Simulation summary

In experiments on FeNi3 (Pm-3m), the saturation moment per atom is 1.2 μB (Cu3Au type, ordered, approximate).
Task: estimate the r2SCAN+rVV10 result for awaruite (FeNi<sub>3</sub>).
Answer: magnetic moment 1.31 μB/atom

Q: What does PBE+D3(BJ) give for cubic LiAgS in #216?
A: The incompressibility is 61 GPa.